Simulation summary

We ran LAK on r²SCAN geometries on a Zn atom (bonded to 4 O; 3.80 Å from the defect) at an O vacancy (charge 0; the missing O was bonded to 3 In; nearest metals In at 1.9 Å, In at 2.0 Å, In at 2.6 Å, Ga at 2.7 Å and Ga at 3.2 Å) in a-InGaZnO (In:Ga:Zn = 2:1:3) (remark: such values missed their lab check; a learned potential made the glass; the sign means little, as η is near 1) and found that its nuclear quadrupole coupling constant C_Q of ⁶⁷Zn is -15.8 MHz.

We ran HSE06 on r²SCAN geometries on a Zn atom (neighbours O at 1.91, 1.95, 1.98 and 2.02 Å; nearest metal Zn at 2.66 Å; 3.19 Å from the defect) at an O vacancy (charge +2; the missing O was bonded to 2 In and 2 Zn; nearest metals In at 2.2 Å, Zn at 2.2 Å, In at 2.4 Å, Zn at 2.5 Å and Zn at 3.2 Å) in amorphous In-Zn oxide (In:Zn = 1:5) (remark: such values missed their lab check; a learned potential made the glass; the structure isn't a minimum in HSE06) and found that its nuclear quadrupole coupling constant C_Q of ⁶⁷Zn is 22.8 MHz and its quadrupolar asymmetry is 0.59.

We ran LAK on r²SCAN geometries on a Zn atom (bonded to 5 O; 3.91 Å from the defect) at an O vacancy holding one H (charge -1; as H on metal; the missing O was bonded to 2 Ga and 2 Zn; nearest metals Ga at 1.7 Å, Zn at 2.1 Å, Ga at 2.3 Å, Zn at 2.4 Å and Zn at 2.8 Å) in a-Ga-Zn-O (cation ratio Ga:Zn = 1:1) (remark: such values missed their lab check; a learned potential made the glass; it may ionize in a larger cell; metals trap two of the electrons) and found that its nuclear quadrupole coupling constant C_Q of ⁶⁷Zn is 13.3 MHz.

We ran HSE06 on r²SCAN geometries on a Zn atom (bonded to 4 O; 2.50 Å from the defect) at an O vacancy holding two H (charge +2; as one H on metal and a hydroxyl; the missing O was bonded to 1 Ga and 3 Zn; nearest metals Ga at 1.7 Å, Zn at 2.1 Å, Zn at 2.1 Å, Zn at 2.3 Å and Zn at 3.4 Å) in amorphous Ga-Zn oxide (Ga:Zn = 1:5) (remark: such values missed their lab check; a learned potential made the glass) and found that its nuclear quadrupole coupling constant C_Q of ⁶⁷Zn is 27.7 MHz.

We ran HSE06 on r²SCAN geometries on a Zn atom (bonded to 2 O and 1 H; to 4 O without the defect; 1.32 Å from the defect) at an O vacancy holding one H (charge -1; as H on metal; the missing O was bonded to 1 Ga and 3 Zn; nearest metals Zn at 1.3 Å, Ga at 1.7 Å, Zn at 2.0 Å, Zn at 2.1 Å and Zn at 3.2 Å) in a-Ga-Zn-O (cation ratio Ga:Zn = 1:2) (remark: such values missed their lab check; a learned potential made the glass; it may ionize in a larger cell; metals trap two of the electrons, and in HSE06 such forms are almost never as stable as charge +1) and found that its nuclear quadrupole coupling constant C_Q of ⁶⁷Zn is 14.1 MHz.

When a Zn atom (bonded to 5 O; to 4 O without the defect; 2.63 Å from the defect) at an O vacancy holding two H (charge 0; as two H on metals; the missing O was bonded to 2 In and 2 Zn; nearest metals Zn at 1.9 Å, In at 2.4 Å, Zn at 2.6 Å, In at 2.8 Å and Zn at 3.0 Å) in a-In-Zn-O (cation ratio In:Zn = 1:2) is calculated with HSE06 on r²SCAN geometries (remark: such values missed their lab check; a learned potential made the glass), the nuclear quadrupole coupling constant C_Q of ⁶⁷Zn is -25.9 MHz.

We ran r2SCAN on a Zn atom (bonded to 4 O; 3.81 Å from the defect) at interstitial H (charge +1; as a hydroxyl; nearest metals Zn at 2.4 Å, Zn at 2.4 Å, Zn at 2.5 Å, Zn at 2.7 Å and In at 2.7 Å) in amorphous In-Ga-Zn oxide (In:Ga:Zn = 1:1:4) (remark: such values missed their lab check; a learned potential made the glass) and found that its nuclear quadrupole coupling constant C_Q of ⁶⁷Zn is 19.4 MHz and its quadrupolar asymmetry is 0.86.

We ran r2SCAN on a Zn atom (bonded to 4 O; to 5 O without the defect; 3.69 Å from the defect) at an O vacancy with one H 3.0 Å away (charge -1; as H on metal; the missing O was bonded to 1 In and 3 Zn; the metals nearest to the vacant site are Zn at 1.4 Å, Zn at 1.5 Å, In at 2.1 Å, Zn at 2.5 Å and Zn at 3.2 Å) in a-In-Zn-O (cation ratio In:Zn = 1:3) (remark: such values missed their lab check; a learned potential made the glass; it may ionize in a larger cell; metals trap two of the electrons, and in HSE06 such forms are almost never as stable as charge +1) and found that its nuclear quadrupole coupling constant C_Q of ⁶⁷Zn is 32.5 MHz and its quadrupolar asymmetry is 0.40.